Computed values

hybrid DFT (HSE06) gives tetragonal Al4AsS3 [I4/mmm] (remark: without LO-TO splitting) a highest phonon wavenumber at q = 0 (without LO–TO splitting) of 287 cm-1.